the 180° domain wall on (21-30) in wurtzite AlP, an IDB* with a kink every 2½ cells, whose step moves those kinks by LDA on r²SCAN+rVV10 geometries (remark: not checked against measurements) → domain wall energy density 238.9 mJ/m², activation energy per unit area for moving the entire domain wall one step 155.6 mJ/m²